AsCuGeHf (No. 129) by DFT (r2SCAN) -> blueshift of the highest-frequency Raman-active mode under 1% linear compression 14.9 cm^-1
Mg<sub>2</sub>Ti<sub>5</sub>C<sub>3</sub> (magnesium titanium carbide) (No. 166) by DFT (r2SCAN) -> average volume per atom 14.4 Å³ per atom
K2NiF4-type Ca<sub>2</sub>O<sub>4</sub>Si by r2SCAN0 -> static dielectric constant κ 13.5
ScHf<sub>2</sub>Sb (scandium hafnium antimonide) (No. 82) by DFT (r2SCAN) -> D<sub>calc</sub> 9.59 g/cm³, decomposition energy (negative if stable) 74 meV/atom, atomisation energy per atom 5.35 eV atom⁻¹, density of states at the Fermi level 0.79 per eV per atom
BaTm2NiO5 (Immm) by r2SCAN+U -> B<sub>0</sub> 154 GPa
A15 Mo<sub>3</sub>Sn by DFT (r2SCAN) -> D<sub>calc</sub> 10.20 g/cm³, decomposition energy (negative if stable) 55 meV/atom, atomisation energy per atom 4.96 eV atom⁻¹, density of states at the Fermi level 0.56 per eV per atom
TlHfSe2 (P-3m1) by r2SCAN+rVV10 -> plasma frequency along the a axis 4.20 eV, ω<sub>p</sub>,b 4.20 eV, ω<sub>p</sub> (E ∥ c) 2.73 eV, largest principal plasma frequency 4.20 eV
GeO<sub>16</sub>Sn<sub>7</sub> (No. 71) by strained cells' levels (r2SCAN, without spin-orbit coupling) -> conduction-band deformation potential 10.3 eV
LiO<sub>6</sub>TaTe (No. 146), start: r²SCAN by G₀W₀@r2SCAN -> lowest direct QP gap from one-shot GW starting from r2SCAN 5.18 eV, lowest direct bandgap relative to the fundamental bandgap (one-shot GW from r2SCAN) 0.31 eV
LiCrBr<sub>4</sub> (lithium chromium bromide) (No. 10) by Boltzmann equation in r2SCAN+rVV10 (remark: without scattering by spins) -> κ<sub>L</sub>,max/κ<sub>L</sub>,min at 300 K (r2SCAN, BTE) 7.93, 300 K lattice thermal conductivity (LTC) in the lowest-κ direction from r2SCAN Boltzmann transport calculations 0.69 W/m-K, average κ<sub>lat</sub> (r2SCAN+vdW, 300 K) 2.75 W/m-K
Ga<sub>2</sub>Te<sub>3</sub> (gallium telluride) (No. 9) by hybrid DFT (HSE06) -> theoretical VBM–CBM gap 1.35 eV; vs experiment: Ga2Te3 (F-43m): band gap 1.1 eV (298 K)
Ti<sub>3</sub>AlC<sub>4</sub> (titanium aluminum carbide) (No. 221) by linear response in r2SCAN -> λ<sub>ep</sub> 0.42